Compound & System & Method & Remark & Removal energy (at the easiest site found, with any ligands taken from the surface) [eV] \\
\hline
initially clean Au(100) after adsorption of 11.9 H atoms per nm² & removal of one surface atom as Au(g), A = 1.34 nm² per surface cell & rev-vdW-DF2//r2SCAN+rVV10 & not checked against measurements; an upper bound & 4.00 \\
F-decorated α-quartz SiO$_2$(0001) (9.7 per nm²) after adsorption of 0.7 HF per nm² & removal of one surface atom as SiF4(g), A = 1.44 nm² per surface cell & r2SCAN+rVV10 & not checked against measurements; a rebuilt layer, which a real surface needn't reach; an upper bound & 1.83 \\
S-adsorbed Si(100) (θ = 1.7 S/nm², clean starting surface: p(2×2), buckled dimers) & removal of one surface atom as SiS(g), A = 1.18 nm² per surface cell & HSE06//r2SCAN+rVV10 & not checked against measurements; an upper bound & 4.59 \\
H-terminated Ge(100)-(2×1), one H per dimer atom, with 4.7 HCl per nm² adsorbed & removal of one surface atom as GeCl2(g), A = 1.28 nm² per surface cell & RPBE//r2SCAN+rVV10 & not checked against measurements; a rebuilt layer, which a real surface needn't reach; an upper bound & 0.14 \\
HF adsorbed at 1.0 nm⁻² on hydroxylated bixbyite Y$_2$O$_3$(111) bearing 3.1 bridge-bonded OH per nm² & removal of one surface atom as H2O(g), A = 1.94 nm² per surface cell & rev-vdW-DF2//r2SCAN+rVV10 & not checked against measurements; a rebuilt layer, which a real surface needn't reach; an upper bound & 1.78 \\
GaN(0001), with OH on three in four of the top Ga atoms and H2O on the rest, after adsorbing 3.8 HCl per nm² & removal of one surface atom as NH3(g), 1.05 nm² cell & HSE06//r2SCAN+rVV10 & not checked against measurements; a rebuilt layer, which a real surface needn't reach; an upper bound; the polar slab has an unscreened field; the starting surface has a lower form & 1.15 \\
diamond(111), with one H on each top C atom, after replacing 4.6 H per nm² by F & removal of one surface atom as CF2(g), A = 0.88 nm² per surface cell & RPBE//r2SCAN+rVV10 & not checked against measurements; an upper bound & 8.12 \\
SrTiO$_3$(001) (tetragonal, SrO-terminated), bare before adsorption of 9.9 HF per nm² & removal of one surface atom as H2O(g), A = 1.21 nm² per surface cell & RPBE//r2SCAN+rVV10 & not checked against measurements; a rebuilt layer, which a real surface needn't reach; an upper bound & 0.25 \\
initially unpassivated AlN(10-10) with fluorine adsorbed to an areal density of 8.6 atoms/nm² & removal of one surface atom as AlF3(g), A = 0.93 nm² per surface cell & RPBE//r2SCAN+rVV10 & not checked against measurements; a rebuilt layer, which a real surface needn't reach; an upper bound & 4.01 \\
hydroxylated α-Al2O3(1-102), with 4.1 terminal OH and 4.1 bridging OH per nm², after adsorbing 4.9 HCl per nm² & removal of one surface atom as AlCl3(g), 1.22 nm² cell & rev-vdW-DF2//r2SCAN+rVV10 & not checked against measurements; an upper bound; the starting surface has a lower form & 3.92 \\
amorphous InGaZnO$_4$ with 12.0 HCl nm⁻² adsorbed on the clean surface & removal of one surface atom as H2O(g), A = 1.16 nm² per surface cell & HSE06//r2SCAN+rVV10 & not checked against measurements; a rebuilt layer, which a real surface needn't reach; an upper bound; one patch of a glass that a learned potential made & 0.86 \\
initially clean (010) facet of α-phase MoO$_3$ with HBr adsorbed to a surface density of 3.1 × 10¹⁴ molecules/cm² & removal of one surface atom as H2O(g), A = 1.29 nm² per surface cell & rev-vdW-DF2//r2SCAN+rVV10 & not checked against measurements; a rebuilt layer, which a real surface needn't reach; an upper bound; the slab may be too thin & 1.32 \\
initially bare 4H-SiC(11-20) slab + 22.4 F nm⁻² & removal of one surface atom as CF4(g), A = 1.07 nm² per surface cell & RPBE//r2SCAN+rVV10 & not checked against measurements; a rebuilt layer, which a real surface needn't reach; an upper bound & 6.96 \\
initially bare Ag(100), after adsorbing 18.1 O per nm² & removal of one surface atom as Ag(g), 1.33 nm² cell & r2SCAN+rVV10 & not checked against measurements; a rebuilt layer, which a real surface needn't reach; an upper bound; the slab may be too thin & 3.55 \\
m-WO$_3$(001), clean before modification, with 3.7 O nm⁻² converted to 2 Cl each & removal of one surface atom as WO2Cl2(g), A = 1.08 nm² per surface cell & HSE06//r2SCAN+rVV10 & not checked against measurements; an upper bound & 2.42 \\
Si0.5Ge0.5(100)-(2×1), with one H on each dimer atom, after adsorbing 13.1 O per nm² & removal of one surface atom as GeO(g), 1.23 nm² cell & r2SCAN+rVV10 & not checked against measurements; a rebuilt layer, which a real surface needn't reach; an upper bound; one random arrangement of the alloy & 3.79 \\
initially bare Si-Co-Si-trilayer-terminated CoSi$_2$(111) after adsorption of 24.6 O per nm² & removal of one surface atom as SiO(g), A = 1.10 nm² per surface cell & RPBE//r2SCAN+rVV10 & not checked against measurements; a rebuilt layer, which a real surface needn't reach; an upper bound; the slab may be too thin & 3.67 \\
initially unpassivated InP(110) with oxygen adsorbed to an areal density of 24.5 atoms/nm² & removal of one surface atom as PO(g), A = 1.47 nm² per surface cell & rev-vdW-DF2//r2SCAN+rVV10 & not checked against measurements; a rebuilt layer, which a real surface needn't reach; an upper bound & 7.85 \\
initially clean Ru(10-10) after adsorption of 4.4 S atoms per nm² & removal of one surface atom as Ru(g), A = 0.92 nm² per surface cell & r2SCAN+rVV10 & not checked against measurements; an upper bound; its electronic state is in doubt; r2SCAN+rVV10's magnetism here may be an artefact & 7.50 \\
initially clean Ir(100) after adsorption of 3.4 N atoms per nm² & removal of one surface atom as Ir(g), A = 1.18 nm² per surface cell & RPBE//r2SCAN+rVV10 & not checked against measurements; a rebuilt layer, which a real surface needn't reach; an upper bound & 6.77 \\
initially clean Ta(110) after adsorption of 13.0 Cl atoms per nm² & removal of one surface atom as Ta(g), A = 0.92 nm² per surface cell & RPBE//r2SCAN+rVV10 & not checked against measurements; an upper bound & 8.98 \\
initially bare ZrN(100), after adsorbing 1.2 Cl per nm² & removal of one surface atom as ZrCl(g), 0.84 nm² cell & r2SCAN+rVV10 & not checked against measurements; an upper bound & 8.70 \\
reconstructed clean C54-TiSi$_2$(001) after adsorption of 11.5 I per nm² & removal of one surface atom as TiI(g), A = 1.57 nm² per surface cell & rev-vdW-DF2//r2SCAN+rVV10 & not checked against measurements; a rebuilt layer, which a real surface needn't reach; an upper bound & 6.09 \\
initially clean Co(0001) after adsorption of 6.3 H atoms per nm² & removal of one surface atom as Co(g), A = 0.63 nm² per surface cell & r2SCAN+rVV10 & not checked against measurements; an upper bound & 6.36 \\